Computed values

Ag<sub>2</sub>S<sub>2</sub>SeSn in Cmc2<sub>1</sub> / HSE06 + spin-orbit coupling / σ<sub>aa</sub>/τ at zero doping and T = 600 K 0.00018 ×10¹⁸ per Ω m s / σ<sub>aa</sub>/τ at zero doping and T = 900 K 0.0098 ×10¹⁸ per Ω m s / intrinsic b-axis conductivity per unit relaxation time (σ<sub>b</sub>/τ) at T = 600 K 0.00022 ×10¹⁸ per Ω m s / intrinsic b-axis conductivity per unit relaxation time (σ<sub>b</sub>/τ) at T = 900 K 0.012 ×10¹⁸ per Ω m s / undoped electrical conductivity over relaxation time along the c axis at 600 K 0.00031 ×10¹⁸ per Ω m s / undoped electrical conductivity over relaxation time along the c axis at 900 K 0.017 ×10¹⁸ per Ω m s
BaP<sub>2</sub>Pd<sub>2</sub> in P4/mmm / r2SCAN + spin-orbit coupling (remark: The undoped crystal's own electrons and holes change the coefficient by 10 μV/K or more up to 10²¹ per cm³ at 300 K, up to 10²¹ at 600 K and up to 10²¹ at 900 K, and the second set's often at heavier doping and lower temperature too. Those values, of which some even have their sign reversed, hang on the overlap, and on giving electrons and holes the same relaxation time. r2SCAN can close a real gap) / σ<sub>aa</sub>/τ at zero doping and T = 300 K 490 ×10¹⁸ per Ω m s / σ<sub>aa</sub>/τ at zero doping and T = 600 K 490 ×10¹⁸ per Ω m s / σ<sub>aa</sub>/τ at zero doping and T = 900 K 480 ×10¹⁸ per Ω m s / undoped electrical conductivity over relaxation time along the c axis at 300 K 250 ×10¹⁸ per Ω m s / undoped electrical conductivity over relaxation time along the c axis at 600 K 240 ×10¹⁸ per Ω m s / undoped electrical conductivity over relaxation time along the c axis at 900 K 240 ×10¹⁸ per Ω m s